ZrTiSi4 (P2/c)
functional: DFT (r2SCAN)
shortest nearest-neighbor distance: 2.520 Å

InGaAlAs3 (Cm)
functional: DFT (PBE)
shortest nearest-neighbor distance: 2.478 Å